Simulation summary

RbCu5S3 (space group Aem2), no spin by r2SCAN -> ΔE_f -0.4 eV per atom
AlMgLaS₄ (space group #40) by r2SCAN -> ΔE_f -1.8 eV per atom
InLiF₄ (space group #60) by r²SCAN+rVV10 -> ΔE_f -3.0 eV per atom
ThZnPN (space group P4/nmm) by r2SCAN -> ΔE_f -1.3 eV per atom